Calculated properties

According to DFT (r2SCAN), cubic Al1 Ni4 Ti1 [F-43m] (under biaxial strain of -2.4% in the (001) plane, other dimensions fixed) has a mean distance to the nearest neighbour of 2.404 Å, a shortest distance from Ni to its first shell of neighbours of 2.269 Å and a longest distance from Ni to its first shell of neighbours of 2.306 Å.
According to DFT (r2SCAN), LaIr3 [R-3m] (+2% uniaxial strain along [1-100]) (remark: doubtful: the cells may differ in a second way, such as a distortion that only some of them made, so their differences needn't come from the stated change) has a mean distance to the nearest neighbour of 2.745 Å, a shortest distance from Ir to its first shell of neighbours of 2.609 Å, a longest distance from Ir to its first shell of neighbours of 2.796 Å and a mean transverse strain of -0.726 %.
At the DFT (PBE) level, rhombohedral Cu3 Zn2 [R-3m] (under biaxial strain of +4.5% in the (0001) plane, other dimensions fixed) shows a mean distance to the nearest neighbour of 2.621 Å, a shortest distance from Cu to its first shell of neighbours of 2.593 Å and a longest distance from Cu to its first shell of neighbours of 2.761 Å.
According to DFT (PBE), a freestanding sheet of P2 S6 Sn1 (ε_biax = +1% in plane) has a mean distance to the nearest neighbour of 2.114 Å, a height between the outermost atoms of 3.378 Å, a shortest distance from Sn to its first shell of neighbours of 2.626 Å and a longest distance from Sn to its first shell of neighbours of 2.626 Å.
According to DFT (r2SCAN), monoclinic Hg1 Mg1 Te3 Zn1 [Cm] (with the lattice vectors of CdHgZnTe3) has a mean distance to the nearest neighbour of 2.718 Å and a mean distance from the Mg site to its 4 nearest neighbours of 2.802 Å.
At the DFT (PBEsol) level, tetragonal Cu2 S4 Zn1 Zr1 [I-42m] (uniaxially strained by -2.25% along [001], zero transverse strain) shows a mean distance to the nearest neighbour of 2.288 Å, a shortest distance from S to its first shell of neighbours of 2.264 Å and a longest distance from S to its first shell of neighbours of 2.416 Å.
According to DFT (r2SCAN), monoclinic sodium biselenate (NaHSeO4) [P21/c] (with the lattice vectors of NaHSO4) has a mean distance to the nearest neighbour of 1.533 Å and a mean distance from the Se site to its 4 nearest neighbours of 1.656 Å.
At the DFT (r2SCAN) level, monoclinic Hf5 N6 Zr1 [P2/m] (under biaxial strain of +2% in the (001) plane, other dimensions fixed) shows a mean distance to the nearest neighbour of 2.271 Å, a shortest distance from Zr to its first shell of neighbours of 2.341 Å and a longest distance from Zr to its first shell of neighbours of 2.347 Å.
At the DFT (PBE) level, CoPt2NiAl4 [Pm] (on the lattice of CoPt2NiSi4) shows a mean distance to the nearest neighbour of 2.390 Å and a mean distance from the Al site to its first shell of neighbours of 2.503 Å.
At the DFT (PBE) level, trigonal C2 In1 V1 [P3m1] (uniaxially strained by +2% along [0001], zero transverse strain) shows a mean distance to the nearest neighbour of 2.004 Å, a shortest distance from C to its first shell of neighbours of 1.833 Å and a longest distance from C to its first shell of neighbours of 2.238 Å.
According to DFT (PBEsol), monoclinic Ge2 Sb2 Se2 Te3 [Cm] (under biaxial strain of +1.5% in the (100) plane, other dimensions fixed) has a mean distance to the nearest neighbour of 2.747 Å, a shortest distance from Se to its first shell of neighbours of 2.520 Å and a longest distance from Se to its first shell of neighbours of 3.355 Å.
At the DFT (PBE) level, CoNiSb6 [C2/m] (+2% biaxial strain in the (001) plane, other dimensions held) shows a mean distance to the nearest neighbour of 2.584 Å, a shortest distance from Sb to its first shell of neighbours of 2.564 Å and a longest distance from Sb to its first shell of neighbours of 2.623 Å.